Task: estimate the ωB97M-V//r²SCAN+rVV10 result for the reaction O-H* + MoO2Cl2 → O-MoO2Cl* + HCl on hydroxylated m-ZrO2(-111), bridging OH coverage 4.5 nm⁻² (1.33 nm² periodic slab model) (remark: r2SCAN+rVV10 missed its lab check on barriers; a higher saddle may lie on the way; the saddle covers only part of the step).
Answer: apparent barrier (transition state vs. separated reactants) -2.15 eV

Task: estimate the r²SCAN+rVV10 result for the reaction O-H* + WCl5 → O-WCl4* + HCl at a full inhibitor layer of (dimethylamino)trimethylsilane (bound by SiMe3(NMe2) + H* → SiC3H9* + C2H7N; 2.7 per nm²), less one molecule per cell, on amorphous Al2O3 surface bearing 7.2 OH groups per nm² (1.11 nm² periodic slab model) (remark: not checked against measurements; an unconfirmed saddle; one patch of a glass that a learned potential made; the slab has a lower form).
Answer: apparent barrier (transition state vs. separated reactants) -1.27 eV, activation energy from the adsorbed state 0.33 eV and inhibitor-induced shift in transition-state energy (inhibited minus uninhibited surface, each at its best site) 0.14 eV

Task: estimate the PBE0-D3(BJ) on r²SCAN+rVV10 geometries result for the reaction Mg-O + H2O → Mg-OH + H-O of one molecule with one Mg-O bond in CaMgSi2O6 in the amorphous state (lowest located in a site search for this bond type) (remark: barely checked against measurements; a learned potential made the glass; probably about 0.2 eV too low, to judge by coupled cluster on molecules; the search is unsure in glasses with a metal; the molecule may have easier ways to react; the attacked bond doesn't fully break; includes a lasting rearrangement of the glass).
Answer: transition-state energy relative to the gas-phase molecule and pristine glass -0.83 eV

Task: estimate the optB88-vdW//r²SCAN+rVV10 result for the reaction MoO2Cl2 → MoOCl2* + O* at a full inhibitor layer of butylphosphonic acid (bound by BuPO3H2 → PC4H10O3* + ½ H2; 5.9 per nm²) on bare Mo(110) (1.54 nm² cell) (remark: not checked against measurements; a structure isn't fully relaxed; from a constrained structure, not a true saddle; its electronic state is in doubt; the inhibitors move aside, over an unknown barrier).
Answer: apparent barrier (transition state vs. separated reactants) 4.85 eV and inhibitor-induced shift in transition-state energy (inhibited minus uninhibited surface, each at its best site) 9.48 eV

Q: What does r²SCAN+rVV10 give for the reaction Ru(EtCp)(dmpd) → C14H19Ru* + H* (by C-H scission; Ru(EtCp)(dmpd) = (2,4-dimethylpentadienyl)(ethylcyclopentadienyl)ruthenium) at a full inhibitor layer of pyridine (bound by pyridine → pyridine*; 2.5 per nm²), less one molecule per cell, on clean (0001) surface of ruthenium (1.57 nm² periodic slab model) (remark: not checked against measurements; an unconfirmed saddle)?
A: The apparent barrier (transition state vs. separated reactants) is -1.05 eV, the activation energy from the adsorbed state is 0.24 eV and the inhibitor-induced shift in transition-state energy (inhibited minus uninhibited surface, each at its best site) is 0.60 eV.

Task: estimate the optB88-vdW//r²SCAN+rVV10 result for the reaction iPrOH → OiPr* + H* (by O-H scission, with the H going to the surface's N; iPrOH = isopropanol) on bare TiN(100) slab (1.16 nm² periodic slab model) (remark: r2SCAN+rVV10 missed its lab check on barriers).
Answer: apparent barrier (transition state vs. separated reactants) -0.51 eV

Task: estimate the optB88-vdW//r²SCAN+rVV10 result for the reaction MoCl5 → MoCl4* + Cl* at a full inhibitor layer of butylphosphonic acid (bound by BuPO3H2 → PC4H10O3* + H*; 3.8 per nm²), less one molecule per cell, on bare C54-TiSi2(001) (1.57 nm² cell) (remark: not checked against measurements; an unconfirmed saddle; other bonds change too; the slab has a lower form).
Answer: apparent barrier (transition state vs. separated reactants) -2.60 eV and inhibitor-induced shift in transition-state energy (inhibited minus uninhibited surface, each at its best site) 4.20 eV

Task: estimate the r²SCAN on r²SCAN+rVV10 geometries result for the reaction Si-CH3 + HCl → Si-Cl + CH4 of one molecule with one Si-CH3 bond in p-OSG (SiCOH) with 2 CH3 per 3 Si (cell composition Si27C18O45H54) (one typical bond, r = 1.84 Å, θ(Si–C–X) = 111°/111°/112°, nearest neighbors of attacked Si: 3 O and 1 C, of leaving C: 3 H and 1 Si) (remark: barely checked against measurements; the glass is a bond-switching model; probably about 0.2 eV too low, to judge by coupled cluster on molecules).
Answer: transition-state energy relative to the gas-phase molecule and pristine glass 1.83 eV and reaction barrier measured from the molecule's most stable state beside the bond 1.98 eV

Q: What does ωB97M-V//r²SCAN+rVV10 give for the reaction O-[C3H9Si]* + Hf(MeCp)2Me2 → O-Hf(MeCp)2Me* + [C3H9Si]Me (Hf(MeCp)2Me2 = dimethylbis(methylcyclopentadienyl)hafnium) at a full inhibitor layer of (dimethylamino)trimethylsilane (bound by SiMe3(NMe2) + H* → SiC3H9* + C2H7N; 2.8 per nm²) on amorphous SiO2 with 4.1 OH per nm² (1.45 nm² cell) (remark: not checked against measurements; a higher saddle may lie on the way; one patch of a glass that a learned potential made; the slab has a lower form)?
A: The apparent barrier (transition state vs. separated reactants) is 2.33 eV and the activation energy from the adsorbed state is 3.07 eV.

Task: estimate the optB88-vdW//r²SCAN+rVV10 result for the reaction HfCp(NMe2)3 → C11H22HfN3* + H* (by C-H scission; HfCp(NMe2)3 = (cyclopentadienyl)tris(dimethylamido)hafnium) at a full inhibitor layer of acetylacetone (enol) (bound by Hacac → C5H7O2* + ½ H2; 2.7 per nm²), less one molecule per cell, on clean (110) surface of tungsten (1.48 nm² periodic slab model) (remark: not checked against measurements).
Answer: apparent barrier (transition state vs. separated reactants) -0.67 eV, activation energy from the adsorbed state 1.20 eV, inhibitor-induced shift in transition-state energy (inhibited minus uninhibited surface, each at its best site) 1.85 eV and ΔEr for forming the adsorbed products from the non-interacting reactants -1.69 eV

Task: estimate the ωB97M-V//r²SCAN+rVV10 result for the reaction O-H* + HfCl4 → O-HfCl3* + HCl at a full inhibitor layer of aniline (bound by aniline + OH* → C6H6N* + H2O; 4.2 per nm²), less one molecule per cell, on amorphous HfO2 with 6.7 OH per nm² (1.19 nm² cell) (remark: not checked against measurements; from a constrained structure, not a true saddle; one patch of a glass that a learned potential made; the top may be a constrained point on the way into the layer).
Answer: apparent barrier (transition state vs. separated reactants) -0.63 eV and inhibitor-induced shift in transition-state energy (inhibited minus uninhibited surface, each at its best site) 0.97 eV

Q: What does optB88-vdW//r²SCAN+rVV10 give for the reaction N-H* + RuCpEt(CO)2 → N-RuEt(CO)2* + CpH (RuCpEt(CO)2 = dicarbonyl(cyclopentadienyl)(ethyl)ruthenium) at a full inhibitor layer of acetylacetone (enol) (bound by Hacac + NH2* → C5H7O2* + NH3; 3.4 per nm²), less one molecule per cell, on amorphous Si3N4, surface groups: 4.3 NH2/nm² + 4.3 NH/nm² (1.16 nm² periodic slab model) (remark: not checked against measurements; an unconfirmed saddle; its edge-sharing tetrahedra may be unusually reactive; one patch of a glass that a learned potential made; the slab has a lower form)?
A: The apparent barrier (transition state vs. separated reactants) is 1.47 eV, the activation energy from the adsorbed state is 2.61 eV and the inhibitor-induced shift in transition-state energy (inhibited minus uninhibited surface, each at its best site) is 0.84 eV.

Q: What does r²SCAN+rVV10 give for the reaction Hf(NMe2)4 → C8H23HfN4* + H* (by C-H scission; Hf(NMe2)4 = tetrakis(dimethylamido)hafnium) at a full inhibitor layer of pyridine (bound by pyridine → C5H4N* + ½ H2; 4.7 per nm²) on clean (111) surface of copper (1.48 nm² periodic slab model) (remark: not checked against measurements; the inhibitors move aside, over an unknown barrier)?
A: The apparent barrier (transition state vs. separated reactants) is 1.92 eV and the activation energy from the adsorbed state is 2.57 eV.

Q: What does r²SCAN+rVV10 give for the reaction Si-O + NH3 → Si-NH2 + H-O of one molecule with one Si-O bond in OSG (SiCOH) with a Si-CH2-Si to Si-O-Si ratio of 1:3 (Si32C16O48H32 cell) (for one 1.62 Å Si–O bond chosen for its low-energy transition state, attacked Si coordinated by 4 O, leaving O by 2 Si, Si–O–Si angle 162°) (remark: barely checked against measurements; the glass is a bond-switching model; probably about 0.2 eV too low, to judge by coupled cluster on molecules)?
A: The transition-state energy relative to the gas-phase molecule and pristine glass is 1.08 eV and the reaction barrier measured from the molecule's most stable state beside the bond is 1.40 eV.

Q: What does r²SCAN on r²SCAN+rVV10 geometries give for the reaction Si-Si + NH3 → Si-NH2 + H-Si of one molecule with one Si-Si bond in amorphous SiC:H with a hydrogen content of 42 at.% (simulation cell Si40C44H60) (at one 2.39 Å bond picked for a low transition state, with the attacked Si bonded to 2 C and 2 Si, and the leaving Si to 1 H, 2 C and 1 Si at angles of 98°, 116° and 116° to the bond) (remark: barely checked against measurements; the glass is a bond-switching model; probably about 0.2 eV too low, to judge by coupled cluster on molecules)?
A: The transition-state energy relative to the gas-phase molecule and pristine glass is 1.69 eV and the reaction barrier measured from the molecule's most stable state beside the bond is 1.47 eV.

Task: estimate the optB88-vdW//r²SCAN+rVV10 result for the reaction O-H* + MoCl5 → O-MoCl4* + HCl at a full inhibitor layer of acetic acid (bound by AcOH + OH* → C2H3O2* + H2O; 5.6 per nm²), less one molecule per cell, on Cu native-oxide surrogate, Cu2O(100) with 5.6 bridging OH per square nanometer (1.43 nm² periodic slab model) (remark: not checked against measurements; an unconfirmed saddle).
Answer: apparent barrier (transition state vs. separated reactants) 0.00 eV, activation energy from the adsorbed state 1.08 eV and inhibitor-induced shift in transition-state energy (inhibited minus uninhibited surface, each at its best site) 1.73 eV